{"formula": "decomposition step of surface-bound cyclic C(CHCH2)CHCHCHCHCH to cyclic C(CHCH)CHCHCHCHCH plus adsorbed H on Mo(110)", "xc": "optB88-vdW//rev-vdW-DF2", "remark": "the same calculation in rev-vdW-DF2 missed its lab check", "activation barrier from the adsorbed reactant [eV]": 0.65, "energy of the transition state relative to the gas-phase reactant [eV]": -3.09}
{"formula": "surface reaction BH2OC(CH3)(CHC(CH3)(O))_ads → acac_ads + BH2_ads on Ru(0001)", "case": "acac: acetylacetonate", "xc": "rev-vdW-DF2", "remark": "this method missed its lab check", "activation barrier from the adsorbed reactant [eV]": 1.01, "energy of the transition state relative to the gas-phase reactant [eV]": -1.71}